Computed values

[DFT (PBEsol)] Lu3Li3SeS5 in Cm: mean high-frequency relative permittivity = 6.469, long-wavelength index of refraction (isotropic average) = 2.543
[DFT (PBEsol)] Ba2Pd4As2BiSb in Cmcm (remark: doubtful: it relaxed to a cell whose proportions differ from the given one's by over 8%): ΔHf = -0.75 eV atom⁻¹
[HSE06 hybrid DFT] Ta2Hf2C3N in Pmmm, N_C^{0} center (next to 2 Hf and 4 Ta), 32-atom supercell: density of states within about 0.4 eV of the Fermi energy = 0.208 states/eV per atom
[PET-OMAD-S (machine-learned potential)] AlHf2C MAX phase in P63/mmc: volume per atom = 16.3 Å³/atom
[r2SCAN meta-GGA] RhZnLaGe2 in I-4m2, C_i^{0} center, 25-atom supercell: density of states within about 0.4 eV of the Fermi energy = 0.407 states/eV per atom
[mBEEF] BiSnCa2O6 in R3, H_i^{0} center, 30-atom supercell: density of states within about 0.4 eV of the Fermi energy = 0.073 states/eV per atom
[r2SCAN meta-GGA] Cd2Hg2ZnSe5 in I-4m2, (100) surface, 4.2 Å film: surface energy per unit area = 0.24 J/m2
[MS1] Ca2LaInSe2S2 in P2/m (remark: doubtful: the gap is so narrow that the bands may be inverted): directionally averaged hole effective mass (harmonic mean) = 0.480 m0
[HSE06 hybrid DFT] Cs2SeF4Cl2 in I4/m, O_Cl center, substituted fraction x = 1/8: calculated maximum gap around the Fermi energy = 2.156 eV, calculated energy gap between occupied and unoccupied states = 1.743 eV, cell spin magnetic moment = 1 Bohr magnetons, maximum site-projected spin moment = 0.311 Bohr magnetons
[HSE06 hybrid DFT] AuNiPd2 in R-3m, (11-20) face, slab thickness = 9.6 Å (remark: doubtful: the cells may be in different spin or electronic states, so their differences needn't come from the stated change): density of states within about 0.2 eV of the Fermi energy = 0.285 states/eV per atom, spin polarisation near the Fermi level = -17.78 %, maximum site-projected spin moment = 1.460 Bohr magnetons
[HSE06 hybrid DFT] pseudobrookite-type TiSc2O5, (0 0 1) face, slab thickness = 10.0 Å: surface energy per unit area = 1.00 J/m2
[r2SCAN+SOC] Sn3Ge13 in Cm, neutral Sn vacancy (site 2 of 3), 32-atom cell, Sn-rich (remark: doubtful: it includes the strain energy of another functional's geometry): formation enthalpy = 1.82 eV
[r2SCAN+SOC] Zn3Rh2IrZr3 in P-62m: density of states within about 0.2 eV of the Fermi energy = 0.742 states/eV per atom
[BEEF-vdW] Ir3VTi2 in P4/mmm, (1 1 0) face, slab thickness = 8.0 Å: density of states within about 0.2 eV of the Fermi energy = 1.007 states/eV per atom
[MACE-MPA-0 (machine-learned potential)] ZnFe5 in Cmmm, (0 1 0) face, slab thickness = 5.9 Å: surface energy per unit area = 2.51 J/m2
[PBEsol+DMFT] Pt2PdNi6 in P42/mnm, (100) surface, 3.8 Å film: long-time d-shell moment in the paramagnet (maximum over sites) = 0.844 Bohr magnetons, largest instantaneous d-shell magnetic moment = 1.054 Bohr magnetons, quasiparticle mass enhancement = 3.219